Calculated properties

crystal & space group & functional & E_f [eV per atom] \\
\hline
Y2ZrAs2 & P4/mbm & DFT-PBE & -1.13 \\